{"compound": "Na2MnIr2S6", "space_group": "C2/m", "method": "r²SCAN", "average net Bader charge per Na atom [e]": 0.86, "average net Bader charge per Mn atom [e]": 1.34, "average net Bader charge per Ir atom [e]": 0.62, "average net Bader charge per S atom [e]": -0.72}
{"compound": "BiMgS2Cl", "space_group": "C2/m", "method": "r²SCAN", "bismuth electric field gradient (Vzz) [×10²¹ V/m²]": -31.5, "asymmetry parameter of the electric field gradient at Bi": 0.21, "Bi quadrupolar coupling constant CQ (absolute value) [MHz]": 321, "highest nuclear quadrupole resonance frequency of bismuth [MHz]": 53.3, "chlorine electric field gradient (Vzz) [×10²¹ V/m²]": -4.95, "asymmetry parameter of the electric field gradient at Cl": 0.64}